Calculated properties

Compound, Space group, Functional, Remark, Calculated VBM–CBM gap [eV], experiment
AlOF, Pmmn, DD-r2SCANH, -, 10.62, -
Ra2SiS4, "P21/m, monoclinic", HSE06, -, 4.28, -
TaCuTe2, "P21/m, monoclinic", HSE06, -, 0.00, -
Na2TaNbO6, R3, r2SCAN, -, 3.26, -
wurtzite-kesterite copper zinc silicon sulfide, -, r2SCAN, -, 2.13, "Cu2ZnSiS4 (α, orthorhombic): band gap = 3.25 eV"
ZrMg, "Pm-3m, cubic", r2SCAN, -, 0.00, -
Pd3La, "P63/mmc, hexagonal", r2SCAN, -, 0.00, "Pd3La (Pm-3m): band gap = 0 eV (a metal, no gap)"
Al2ZnSe2S2, "P-4m2, tetragonal", r2SCAN+rVV10, -, 2.14, -
Rh3Pr2Ge, "R-3m, rhombohedral", r2SCAN, 4f levels left out, 0.00, -
Al5AgS8, "F-43m, cubic", HSE06, -, 2.41, -
tantalum dioxyfluoride, "P4/mmm, tetragonal", r2SCAN+rVV10, -, 2.02, "TaO2F (Pm-3m): optical gap = 4.1 eV (powder, diffuse reflectance)"
Cs3HF2, I4/mmm, HSE06, -, 4.01, -
Ag2RbAsS4, "I222, orthorhombic", HSE06, -, 1.65, -
indium(III) hydroxide, "R3c, rhombohedral", HSE06, -, 4.65, In(OH)3 (Im-3): band gap = 5.17 eV
elpasolite cesium silver antimony chloride, -, DD-r2SCANH with spin-orbit coupling, -, 2.88, -
HgAlF5, C2/c, DD-r2SCANH with spin-orbit coupling, -, 7.90, -
CuK3O2, "I4/mmm, tetragonal", r2SCAN+rVV10, -, 1.62, -
Be2PoTe, R3m, HSE06, -, 2.25, -
PtTbP, "P-6m2, hexagonal", r2SCAN, 4f levels left out, 0.00, -
BaSi7N10, "Pc, monoclinic", DD-r2SCANH with spin-orbit coupling, -, 6.30, -
CdP2O6, I-4, LDA, -, 4.08, -
Ni2ZrSi2, "I4/mmm, tetragonal", r2SCAN, -, 0.00, -
AuCoO2, "R-3m, rhombohedral", HSE06, -, 1.41, -
strontium titanium oxide, "R3c, rhombohedral", r2SCAN, -, 2.49, "SrTiO3 (cubic perovskite, Pm-3m): band gap = 3.2 eV"